DFT results

Formula & Space group & System & Theory & Remark & Substitutional energy [eV] \\
\hline
tetragonal SrRu$_{2}$SiP & I4mm, tetragonal & point defect Mn$_{Ru}$, 1 in 10 & DFT (r2SCAN) & doubtful: it includes the strain energy of another functional's geometry & 1.1 \\
delta-Al$_{3}$Ni$_{2}$ & - & point defect Co$_{Ni}$, 1 in 18 & hybrid DFT (HSE06) & - & 0.9 \\
Ge13SiC2 & P1 & Sb substituting for Ge (site 2 of 13), 1 in 26 & r2SCAN+rVV10 & - & 0.4 \\
CsCl-type RuSi & Pm-3m, cubic & point defect Ti$_{Si}$, 1 in 16 & SevenNet-l3i5 (machine-learned potential) & - & -1.1 \\
monoclinic LaMn$_{4}$Al$_{8}$ & C2/m, monoclinic & point defect Zn$_{Al}$ (10-fold site), 1 in 16 & DFT (r2SCAN) & not the ground state & 0.4 \\
B20 RuGe & P213 & In substituting for Ru, 1 in 16 & SOGGA & doubtful: it includes the strain energy of another functional's geometry & 1.8 \\
Ba2Ag4Sn3Bi & P-4m2 & In substituting for Sn (4-fold site), 1 in 12 & r2SCAN+SOC & - & -0.1 \\
tetragonal Rh$_{4}$Co$_{5}$ & I4/mmm, tetragonal & point defect Zn$_{Co}$ (next to 8 Co and 4 Rh), 1 in 15 & BEEF-vdW & doubtful: it includes the strain energy of another functional's geometry & -0.3 \\
BaMg2S3 & Immm & Te substituting for S (6-fold site), 1 in 27 & DFT (PBEsol) & - & 1.4 \\
monoclinic CdGa$_{2}$SnO$_{6}$ & C2/c, monoclinic & point defect Sb$_{Sn}$, 1 in 4 & DFT (PBEsol) & - & 1.3 \\
tetragonal Ba$_{2}$ScAgO$_{4}$ & P4/mmm, tetragonal & point defect Ti$_{Sc}$, 1 in 4 & DFT (r2SCAN) & - & 0.9 \\
LuCuIn & P31m & Zr substituting for Lu, 1 in 9 & optB88-vdW & doubtful: it includes the strain energy of another functional's geometry & 0.6 \\